DFT results

1. Br1 Ce1 Cs1 I5 K1 (Cm, No. 8), 1 + 1 superlattice: DFT (PBEsol) atomic volume 43.1 Å^3/atom
2. Co2 Mn4 Si1 Sn1 (P-4m2, No. 115), 2 + 2 superlattice: DFT (PBEsol) (remark: doubtful) atomic volume 11.9 Å^3/atom
3. Al1 Ga1 Te3 (Pmm2, No. 25), 2 + 2 superlattice: HSE06 hybrid DFT atomic volume 35.9 Å^3/atom
4. Ge1 Si1 (P2<sub>1</sub>, No. 4), 4 + 4 superlattice: HSE06 hybrid DFT average distance from Ge to its 4 nearest neighbors 2.460 Å, average distance from Si to its 4 nearest neighbors 2.397 Å
5. Ag1 Li1 P2 (Cc, No. 9): CAM-B3LYP (remark: doubtful: the step to a band edge, which was taken from another method's bands, may not hold here) theoretical band-gap energy 2.95 eV
6. Cd1 Cr2 Hf4 Zn1 (Pmmm, No. 47), 1 + 1 superlattice: MACE-MPA-0 (machine-learned potential) bulk modulus 109 GPa
7. Ag1 Cu1 Mg1 Sn1 Te4 (P222, No. 16), 1 + 1 superlattice: r2SCAN meta-GGA atomic volume 31.7 Å^3/atom
8. Pd1 Ta1 (P4/nmm, No. 129): PBEsol+DMFT long-time d-shell moment in the paramagnet (maximum over sites) 0.000 μB, largest instantaneous d-electron local moment 0.820 μB, QP mass enhancement 1.008